{"formula": "monoclinic zirconia", "sg": "P2_1/c, No. 14", "case": "complex of lanthanum replacing zirconium and scandium replacing zirconium (La_Zr–Sc_Zr), charge -1, spin 1/2, about C1 symmetry, nucleus: Zr with 7 O at 2.03 to 2.35 Å, 3.84 Å from the atom with the most spin", "xc": "DD-PBE0 on HSE06 geometries", "remark": "this charge is never the stable one; the isotropic part lacks core polarization", "axial hyperfine parameter b of ⁹¹Zr (defined by A∥ = a + 2b) [MHz]": -2.42}